crystal, system, method, remark, result
transition structure for MoO(SiH3)(OH)F2 formation by gas-phase addition of SiH4 to MoO2F2, S = 0 pathway, ωB97X-D3(BJ), -, breaking hydrogen–silicon bond distance 1.91 Å; Mayer bond order of the breaking H–Si bond 0.26; forming Mo–Si bond length 2.72 Å; Mayer bond order between the bond-forming Mo and Si atoms 0.71; forming H–O bond length 1.25 Å; Mayer bond order between the bond-forming H and O atoms 0.42
gas-phase reaction HF + Si(OH)3(Si(OH)3) → SiH(OH)3 + SiF(OH)3, "second reactant: a molecular model of an oxygen vacancy, which is an Si-Si bond; surface modeled: silica", ωB97X-D3(BJ), -, interatomic distance R(H-Si) of the newly created bond in the first product 1.48 Å; BO_Mayer(H–Si) of the new bond in product 1 0.96; Si-F bond length in the second product (bond formed by the reaction) 1.59 Å; Mayer bond order of the new Si-F bond in the second product 1.14; net charge on Si in the second product from Hirshfeld population analysis 0.59 e
homogeneous gas reaction MoO2Br2 + SiH4 → MoO(SiH3)(OH)Br2 (addition route), -, ωB97X-D3(BJ), -, r(H···Si) in the product (cleaved bond) 4.58 Å; MBO of the broken H–Si bond in the product 0.00; length of the new molybdenum–silicon bond in the reaction product 2.57 Å; Mayer bond order of the product's new molybdenum–silicon bond 0.86; length of the new hydrogen–oxygen bond in the reaction product 0.97 Å; Mayer bond order of the product's new hydrogen–oxygen bond 0.94
gas-phase reaction Mo(cyclo[CH2CHCHCHCHCHCH])(CO)2 + SiH(OSiH3)3 → MoH(cyclo[CH2CHCHCHCHCHCH])(Si(OSiH3)3)(CO)2, second reactant: a molecular model of a hydride; surface modeled: silica, ωB97X-D3(BJ), the bond is only partly broken in the product, r(H···Si) in the product (cleaved bond) 1.77 Å; MBO of the broken H–Si bond in the product 0.39; length of the new molybdenum–hydrogen bond in the reaction product 1.73 Å; Mayer bond order of the product's new molybdenum–hydrogen bond 0.53; length of the new molybdenum–silicon bond in the reaction product 2.46 Å; Mayer bond order of the product's new molybdenum–silicon bond 0.69
homogeneous gas reaction WOCl4 + SiH4 → W(SiH3)(OH)Cl4 (addition route), -, ωB97X-D3(BJ), "a species has a lower, rearranged form", r(H···Si) in the product (cleaved bond) 4.30 Å; MBO of the broken H–Si bond in the product 0.00; length of the new tungsten–silicon bond in the reaction product 2.53 Å; Mayer bond order of the product's new tungsten–silicon bond 0.84; length of the new hydrogen–oxygen bond in the reaction product 0.98 Å; Mayer bond order of the product's new hydrogen–oxygen bond 0.91
the reactant complex of the gas-phase reaction CoCp(CO) + SiH(OSiH3)3 → CoH(Si(OSiH3)3)Cp(CO), triplet; second reactant: a molecular model of a hydride; surface modeled: silica, ωB97X-D3(BJ), -, r_H–Si (bond cleaved in the reaction) 1.47 Å; H-Si Mayer bond order (bond broken by the reaction) 0.99; Co–H distance (bond formed in the reaction) 3.80 Å; Mayer bond order of the new Co–H bond made by the reaction 0.00; Co–Si distance (bond formed in the reaction) 3.33 Å; Mayer bond order of the new Co–Si bond made by the reaction 0.02
transition structure for W(SiH3)(OH)F4 formation by gas-phase addition of SiH4 to WOF4, S = 0 pathway, ωB97X-D3(BJ), -, breaking hydrogen–silicon bond distance 1.92 Å; Mayer bond order of the breaking H–Si bond 0.31; forming W–Si bond length 2.74 Å; Mayer bond order between the bond-forming W and Si atoms 0.66; forming H–O bond length 1.23 Å; Mayer bond order between the bond-forming H and O atoms 0.42
the gas-phase silylation SiHCl3 + SiHCl3 → Si2Cl6 + H2, -, ωB97X-D3(BJ), -, H-Si distance (reacting bond in the reactant) 1.47 Å; H-Si Mayer bond order (reacting bond in the reactant) 0.94; Hirshfeld charge on the Si in the reactant 0.35 e